Computed values

crystal, method, remark, 0 K thermochemical limit for the reaction [eV]
gas-phase dissociative electron attachment e⁻ + Mo(MeCp)(CO)2(NO) → Mo(CO)2(NO)⁻ + MeCp, ωB97M-V//ωB97X-D3(BJ), not checked against measurements, 3.52